Simulation summary

According to PET-OMat-S (machine-learned potential), substitutional Mn on the Mg site (Mn_Mg) in NiAs-type magnesium sulphide (1 in 18) has a substitution energy of 1.84 eV.
At the LDA level, substitutional In on the Ge site (In_Ge) (site 1 of 2) in ordered Hf0.5Zr0.5GeO4 (#119) (1 in 6) (remark: doubtful: it includes the strain energy of another functional's geometry) shows a substitution energy of 4.13 eV.